First-principles data

Compound	Space group	Functional	Remark	Energy relative to the composition-weighted average of Ba2MnSnO6 and Sr2MnSnO6 in their P-3m1 forms [meV atom⁻¹]
BaSrMnSnO6	P3m1	PBEsol+U	doubtful: it includes the strain energy of another functional's geometry	5.062